Simulation summary

- monoclinic Ti₆Al₃C₂N in Cm: optB86b-vdW D(E) averaged from about 0.4 eV below to about 0.4 eV above EF 0.460 states/eV per atom
- tetragonal Ti₄SnGeAs₂Te₄ in I4̄2m: r2SCAN+rVV10 D(E) averaged from about 0.4 eV below to about 0.4 eV above EF 0.491 states/eV per atom
- AsP3 in P-3m1: HSE06+D3(BJ) (remark: doubtful: it relaxed to a cell whose proportions differ from the given one's by over 8%) D(E) averaged from about 0.4 eV below to about 0.4 eV above EF 0.136 states/eV per atom, highest phonon frequency at q = 0 for the cell used in the calculation 506.2 cm-1, enthalpy of mixing ΔH_mix with respect to pure P3̄m1 phosphorus and P3̄m1 arsenic 16.63 meV atom⁻¹
- tetragonal CaMg₂Pd₂ in I4/mmm: DFT-PBEsol D(E) averaged from about 0.4 eV below to about 0.4 eV above EF 0.371 states/eV per atom, highest phonon frequency at q = 0 for the cell used in the calculation 329.0 cm-1
- rhombohedral Sn₃Si₄Ge₇ in R3m: DFT-PBEsol D(E) averaged from about 0.4 eV below to about 0.4 eV above EF 0.104 states/eV per atom, shear modulus (VRH average) 40.17 GPa, modulus of elasticity (Hill average) 99.82 GPa, C11 120.8 GPa, C12 39.84 GPa, C13 30.67 GPa
- orthorhombic Ti₄Bi₂Sb₅As in Amm2, (010) in-plane biaxial strain of +1.2%: DFT-PBEsol D(E) averaged from about 0.4 eV below to about 0.4 eV above EF 0.467 states/eV per atom, strain energy per atom 3.625 meV atom⁻¹, mean in-plane stress σ∥ (positive = tensile) 2.206 GPa
- A15 Mo₃Pt: r2SCAN-L D(E) averaged from about 0.4 eV below to about 0.4 eV above EF 0.996 states/eV per atom
- monoclinic CaSrF₂ in C2/m: DFT-r2SCAN D(E) averaged from about 0.4 eV below to about 0.4 eV above EF 0.432 states/eV per atom, highest phonon frequency at q = 0 for the cell used in the calculation 296.1 cm-1
- trigonal NbHf₅C₆ in P3̄m1: DFT (LDA) D(E) averaged from about 0.4 eV below to about 0.4 eV above EF 0.214 states/eV per atom
- orthorhombic Sc₃Se₂S in Cmcm: WC D(E) averaged from about 0.4 eV below to about 0.4 eV above EF 0.681 states/eV per atom
- orthorhombic Ba₂Mn₂FeCoP₄ in C222: DFT-HSE06 (remark: doubtful: the cells may be in different spin or electronic states, so their differences needn't come from the stated change) D(E) averaged from about 0.4 eV below to about 0.4 eV above EF 0.400 states/eV per atom, highest phonon frequency at q = 0 for the cell used in the calculation 446.6 cm-1, excess enthalpy over a mechanical mixture of I4̄m2 BaMnCoP₂ and I4̄m2 BaMnFeP₂ 280.0 meV atom⁻¹
- orthorhombic LaCu₂Zn₂ in Fmmm: DFT-PBEsol D(E) averaged from about 0.4 eV below to about 0.4 eV above EF 0.644 states/eV per atom
- TiAuAl in Cmcm: PBEsol+SOC D(E) averaged from about 0.4 eV below to about 0.4 eV above EF 0.861 states/eV per atom
- orthorhombic NdFeSi₃ in Fmm2: r2SCAN+SOC D(E) averaged from about 0.4 eV below to about 0.4 eV above EF 0.551 states/eV per atom, maximum site-projected spin moment 2.688 μB, largest single-atom μ_orb (magnitude) 0.492 μB
- cubic HgPt₃Al₈ in Pm3̄m: DFT-HSE06 (remark: doubtful) D(E) averaged from about 0.4 eV below to about 0.4 eV above EF 0.341 states/eV per atom
- tetragonal ZnCd₃Zr₄Bi₄ in I4mm: rev-vdW-DF2 D(E) averaged from about 0.4 eV below to about 0.4 eV above EF 0.506 states/eV per atom